SiSSe, Bi substituting for Se in a sheet, 1 in 12 by HSE06 (remark: doubtful) -> net spin moment of the cell 1 μB
Nb3Mo4 (space group C2/m, no. 12) by PBE -> shortest distance between two atoms 2.734 Å